At the r²SCAN level, a Ga atom (bonded to 5 O; 2.92 Å from the defect) at interstitial H (charge -1; as H on metal; nearest metals Zn at 1.7 Å, Ga at 1.8 Å, Zn at 2.2 Å, Ga at 2.9 Å and Ga at 3.1 Å) in amorphous InGaZnO4 of low density (5.53 g/cm³) (remark: such values missed their lab check; a learned potential made the glass; usually not the lowest form at this charge) shows a ⁷¹Ga quadrupolar coupling constant C_Q of 23.3 MHz and an electric-field-gradient (EFG) asymmetry η of 0.30.